bare TiN(100), Mo(CO)6 adsorbed on a full inhibitor layer of ethanethiol (bound by EtSH → C2H5S* + ½ H2; 5.0 per nm²), less one molecule per cell,, 1.78 nm² cell
functional: transition-state theory on optB88-vdW//r2SCAN+rVV10
remark: not checked against measurements; with estimated vibrations
activation energy for molecular desorption from the Arrhenius equation at 250 °C: 0.76 eV
log10 of the molecular desorption rate constant in s⁻¹ at 150 °C: 9.8
log10 of the molecular desorption rate constant in s⁻¹ at 250 °C: 11.6
log10 of the molecular desorption rate constant in s⁻¹ at 350 °C: 12.7